Computed values

α-cristobalite SiO₂(101) surface with 4.9 single silanol groups per nm², O atom (in CHMnO2; bonded to C and Mn) of the adsorbed product of the step O-Mn(EtCp)* + HCOOH → O-Mn(O2CH)* + EtCpH (earlier: Mn(EtCp)2 binds at O-H and loses EtCp as EtCpH), adsorption density 0.61 nm⁻² / PBEsol ΔSCF on r2SCAN+rVV10 geometries (remark: its lab check passed, but had no case like this; the product may have lower forms) / BE(O 1s) relative to E_vac of the surface prior to adsorption (single-line experimental calibration) 538.08 eV / O 1s BE shift from the substrate signal 0.14 eV
Si₀.₅Ge₀.₅(100) with Si–OH and Ge–H on every dimer, alternating sides along the dimer row, surface O atom (bonded to H and Si, and to Zn of the adsorbate; 0.1 Å below the adsorbate-free surface's top heavy atom) beside reacted ZnEt2 (split into C2H5Zn (on Ge and O) and C2H5 (on Si)), adsorption density 0.82 nm⁻² / HSE06 ΔSCF on r2SCAN+rVV10 geometries (remark: its lab check passed, but had no case like this; one random arrangement of the alloy; other products may be lower) / BE(O 1s) relative to E_vac of the surface prior to adsorption (single-line experimental calibration) 537.08 eV
clean Al(111), O atom (in C12H10Co2O6; bonded to C; one of 4 alike) of reacted dicobalt hexacarbonyl tert-butylacetylene (rearranged), adsorption density 0.91 nm⁻² / r2SCAN ΔSCF on r2SCAN+rVV10 geometries (remark: its lab check passed, but had no case like this; other products may be lower) / O 1s core-level binding energy relative to EF (calibrated against one experimental peak) 532.94 eV
aminated m-HfO₂(001) surface with bridging NH₂ and bridging OH coverages of 3.8 and 3.8 nm⁻², respectively, surface O atom (bonded to N and 2 Hf; accepting an H bond from O; 0.6 Å below the adsorbate-free surface's top heavy atom) beside reacted ClF3 (split into ClF (with no bond to the surface) and 2 × F (on Hf)), adsorption density 0.95 nm⁻² / r2SCAN ΔSCF on r2SCAN+rVV10 geometries (remark: its lab check passed, but had no case like this; the surface is metastable, as it has a lower form; other products may be lower) / BE(O 1s) relative to E_vac of the surface prior to adsorption (single-line experimental calibration) 537.32 eV / O 1s BE shift from the substrate signal 2.61 eV / O 1s XPS shift due to initial-state effects, measured from the substrate's own peak 1.93 eV / final-state contribution to the O 1s core-level shift relative to the substrate peak 0.68 eV
W(001)/o-Hf₀.₅Zr₀.₅O₂/W(001) capacitor with an excess of 6.0 O/nm², O atom (bonded to 1 W at 1.94 Å and 2 Zr at 2.13 to 2.18 Å; 3.2 Å from the defect's centre; 2.0 Å into the orthorhombic Hf0.5Zr0.5O2 from the electrode's outer plane that the polarization points towards) at interstitial N (in the electrode's outer plane that the polarization points towards) in a stack / LAK ΔSCF on r2SCAN geometries (remark: atoms' shifts narrowly missed their lab check; one small model of the interface; the stack has a lower, rebuilt form; atoms move off their sites; the oxide's binding energies are probably too high) / Fermi-level-referenced O 1s binding energy (calibrated with one measured line) 530.80 eV
clean anatase-TiO₂(101) slab, surface O atom (bonded to 2 Ti, and to Mg of the adsorbate; level with the adsorbate-free surface's top heavy atom; one of 2 alike) beside intact adsorbed MgCp2, adsorption density 0.86 nm⁻² / r2SCAN ΔSCF on r2SCAN+rVV10 geometries (remark: its lab check passed, but had no case like this; partly dissociated, with a bond stretched by over 18%) / BE(O 1s) relative to E_vac of the surface prior to adsorption (single-line experimental calibration) 535.56 eV / O 1s BE shift from the substrate signal -0.02 eV / O 1s XPS shift due to initial-state effects, measured from the substrate's own peak -0.23 eV / final-state contribution to the O 1s core-level shift relative to the substrate peak 0.21 eV
amorphous Ta₂O₅ bearing 4.7 OH groups per square nanometer, surface O atom (bonded to H and 2 Ta, and to Zr of the adsorbate; donating an H bond to N; 1.7 Å below the adsorbate-free surface's top heavy atom) beside the adsorbed product of the step O-H* + Zr(NMe2)4 → O-Zr(NMe2)3* + HNMe2, adsorption density 0.79 nm⁻² / PBEsol ΔSCF on r2SCAN+rVV10 geometries (remark: its lab check passed, but had no case like this; one small patch, and a learned potential made the glass; the surface is metastable, as it has a lower form; the product may have lower forms) / BE(O 1s) relative to E_vac of the surface prior to adsorption (single-line experimental calibration) 536.58 eV / O 1s BE shift from the substrate signal 1.24 eV
hydroxylated (0001) surface of hexagonal La₂O₃ with 10.0 OH groups per nm², surface O atom (bonded to H and 2 La, and to Ti of the adsorbate; 0.1 Å above the adsorbate-free surface's top heavy atom) beside the adsorbed product of the step O-H* + Ti(NMe2)4 → O-Ti(NMe2)3* + HNMe2, adsorption density 0.83 nm⁻² / HSE06 ΔSCF on r2SCAN+rVV10 geometries (remark: its lab check passed, but had no case like this; one of several forms of this termination; the surface is metastable, as it has a lower form; the product may have lower forms; a little less sure, as it converged slowly) / BE(O 1s) relative to E_vac of the surface prior to adsorption (single-line experimental calibration) 534.55 eV
a-HfO₂/a-SiO₂ between TiN(001) electrodes with 1.7 extra O atoms per nm², O atom (bonded to 3 Hf at 1.98 to 2.45 Å; 2.7 Å from the defect's centre; 2.6 Å into the amorphous HfO2 from the electrode's outer plane) at a Ti vacancy (in the electrode's outer plane against the amorphous HfO2) in a stack / r2SCAN ΔSCF (remark: atoms' shifts narrowly missed their lab check; one small model of the interface; the stack has a lower, rebuilt form; the oxide's binding energies are probably too high) / Fermi-level-referenced O 1s binding energy (calibrated with one measured line) 530.42 eV
bare Pt(111), O atom (bonded to C; O-C 1.17 Å; one of 3 alike) of intact adsorbed Mo(CO)6, coverage 0.94 per nm² / PBEsol ΔSCF on r2SCAN+rVV10 geometries (remark: its lab check passed, but had no case like this; at best metastable, as a reacted form is lower) / O 1s core-level binding energy relative to EF (calibrated against one experimental peak) 531.37 eV
bixbyite In₂O₃ exposing an adsorbate-free (111) plane, O atom (bonded to H and C) of intact adsorbed HCOOH, adsorption density 0.56 nm⁻² / HSE06 ΔSCF on r2SCAN+rVV10 geometries (remark: at best metastable, as a reacted form is lower; a bond of the surface opens) / BE(O 1s) relative to E_vac of the surface prior to adsorption (single-line experimental calibration) 537.13 eV / O 1s BE shift from the substrate signal 2.23 eV
(-111)-oriented monoclinic ZrO₂ after surface hydroxylation (4.5 × 10¹⁴ OH/cm² in bridging sites), surface O atom (bonded to H and Zr, and to Cl of the adsorbate; 0.9 Å above the adsorbate-free surface's top heavy atom) beside intact adsorbed Cl2, adsorption density 0.75 nm⁻² / PBEsol ΔSCF on r2SCAN+rVV10 geometries (remark: its lab check passed, but had no case like this; at best metastable, as a reacted form is lower; a bond of the surface opens; less sure, as electrons probably drifted into a level that the hole pulls down) / BE(O 1s) relative to E_vac of the surface prior to adsorption (single-line experimental calibration) 536.63 eV / O 1s BE shift from the substrate signal 1.80 eV
hydroxylated wurtzite ZnO(0001) surface with 5.6 OH per nm² in bridge sites, surface O atom (bonded to Zn, and to Ti of the adsorbate; 0.6 Å above the adsorbate-free surface's top heavy atom) beside the adsorbed product of the step O-H* + Ti(OiPr)4 → O-Ti(OiPr)3* + iPrOH, adsorption density 0.92 nm⁻² / HSE06 ΔSCF on r2SCAN+rVV10 geometries (remark: its lab check passed, but had no case like this; the slab has an unscreened polarization field; the slab's own field lowers the top's lines by roughly 0.2 eV against the substrate's; the product may have lower forms) / BE(O 1s) relative to E_vac of the surface prior to adsorption (single-line experimental calibration) 532.58 eV / O 1s BE shift from the substrate signal -0.53 eV
clean Cu(111), O atom (in C4CoO4; bonded to C; O-C 1.14 Å; one of 2 alike) of reacted Co2(CO)8 (split into 2 × C4CoO4 (on Cu)), adsorption density 1.14 nm⁻² / r2SCAN ΔSCF on r2SCAN+rVV10 geometries (remark: its lab check passed, but had no case like this; other products may be lower; a charge-transfer final state, so the main line may lie higher) / O 1s core-level binding energy relative to EF (calibrated against one experimental peak) 533.18 eV
hydroxylated (0001) surface of α-Al₂O₃ with a bridging OH density of 15.3 nm⁻², O atom (bonded to C and Ti; accepting 2 H bonds from O; one of 4 alike) of intact adsorbed Ti(OMe)4, adsorption density 0.73 nm⁻² / r2SCAN ΔSCF on r2SCAN+rVV10 geometries (remark: its lab check passed, but had no case like this) / BE(O 1s) relative to E_vac of the surface prior to adsorption (single-line experimental calibration) 536.07 eV / O 1s BE shift from the substrate signal 1.83 eV / O 1s XPS shift due to initial-state effects, measured from the substrate's own peak 1.93 eV / final-state contribution to the O 1s core-level shift relative to the substrate peak -0.10 eV
clean RuAl(110), O atom (bonded to H and C, and to Ru of the surface) of intact adsorbed phenol, adsorption density 1.00 nm⁻² / r2SCAN ΔSCF on r2SCAN+rVV10 geometries (remark: its lab check passed, but had no case like this) / O 1s core-level binding energy relative to EF (calibrated against one experimental peak) 533.48 eV
Si(100)-(2×1), with one H on each dimer atom, O atom (in C5HCuF6O2; bonded to C and Cu; one of 2 alike) of the adsorbed product of the step Si-H* + Cu(hfac)2 → Si-Cu(hfac)* + Hhfac, coverage 0.85 per nm² / r2SCAN ΔSCF on r2SCAN+rVV10 geometries (remark: its lab check passed, but had no case like this; the product may have lower forms; less sure, as electrons probably drifted into a level that the hole pulls down) / BE(O 1s) relative to E_vac of the surface prior to adsorption (single-line experimental calibration) 536.33 eV
clean MgO(100), surface O atom (bonded to 5 Mg, and to Cl of the adsorbate; 0.2 Å above the adsorbate-free surface's top heavy atom) beside intact adsorbed ClF3, adsorption density 0.71 nm⁻² / PBEsol ΔSCF on r2SCAN+rVV10 geometries (remark: its lab check passed, but had no case like this; at best metastable, as a reacted form is lower; less sure, as electrons probably drifted into a level that the hole pulls down) / BE(O 1s) relative to E_vac of the surface prior to adsorption (single-line experimental calibration) 535.30 eV / O 1s BE shift from the substrate signal 1.26 eV
clean Mo(110), O atom (in C11H10Co2O5; bonded to C, and to 2 Mo of the surface) of the adsorbed product of the step CCTBA → CO* + C11H10Co2O5* (CCTBA dissociates at its Co-C bond), adsorption density 0.89 nm⁻² / PBEsol ΔSCF on r2SCAN+rVV10 geometries (remark: its lab check passed, but had no case like this; the product may have lower forms) / O 1s core-level binding energy relative to EF (calibrated against one experimental peak) 531.51 eV
clean GaN(10-10), O atom (bonded to C) of intact adsorbed CoCp(CO)2, adsorption density 1.01 nm⁻² / PBEsol ΔSCF on r2SCAN+rVV10 geometries (remark: its lab check passed, but had no case like this) / BE(O 1s) relative to E_vac of the surface prior to adsorption (single-line experimental calibration) 538.29 eV
amorphous InGaZnO₄ bearing 6.9 OH groups per square nanometer, O atom (in C6H15O3Ti; bonded to C and Ti) of the adsorbed product of the step O-Ti(OiPr)3* + H2O → O-Ti(OH)(OiPr)2* + iPrOH (earlier: Ti(OiPr)4 binds at O-H and loses OiPr as iPrOH), adsorption density 0.86 nm⁻² / HSE06 ΔSCF on r2SCAN+rVV10 geometries (remark: its lab check passed, but had no case like this; one small patch, and a learned potential made the glass; the surface is metastable, as it has a lower form; the product may have lower forms) / BE(O 1s) relative to E_vac of the surface prior to adsorption (single-line experimental calibration) 535.92 eV / O 1s BE shift from the substrate signal 1.39 eV
fluorinated bixbyite Y₂O₃(111) at a bridging F coverage of 3.1 nm⁻², surface O atom (bonded to 3 Y, and to Mo of the adsorbate; 0.2 Å below the adsorbate-free surface's top heavy atom) beside reacted MoO2Cl2 (split into ClMoO2 (on O and Y) and Cl (on Y)), adsorption density 0.52 nm⁻² / HSE06 ΔSCF on r2SCAN+rVV10 geometries (remark: its lab check passed, but had no case like this; other products may be lower) / BE(O 1s) relative to E_vac of the surface prior to adsorption (single-line experimental calibration) 536.57 eV / O 1s BE shift from the substrate signal 2.65 eV
monoclinic HfO2(001) between Ti3AlC(001) electrodes, O atom (bonded to 1 Si at 1.63 Å, 1 Hf at 2.04 Å and 1 Ti at 2.07 Å; bonded to the added Si; 2.0 Å into the monoclinic HfO2(001) from the electrode's outer plane) at Si on Hf's site (2.9 Å into the monoclinic HfO2(001) from the electrode's outer plane) in a stack / r2SCAN ΔSCF (remark: atoms' shifts narrowly missed their lab check; one small model of the interface; the stack's own moments are left out; the oxide's binding energies are probably too high) / Fermi-level-referenced O 1s binding energy (calibrated with one measured line) 532.02 eV
TiN(111) covered by 2/3 ML O + 1/3 ML OH, both on the N sites that continue the bulk lattice, surface O atom (bonded to 3 Ti, and to C of the adsorbate; 0.1 Å above the adsorbate-free surface's top heavy atom) beside intact adsorbed CF2, adsorption density 1.08 nm⁻² / PBEsol ΔSCF on r2SCAN+rVV10 geometries (remark: its lab check passed, but had no case like this; an idealized termination; at best metastable, as a reacted form is lower) / O 1s core-level binding energy relative to EF (calibrated against one experimental peak) 532.51 eV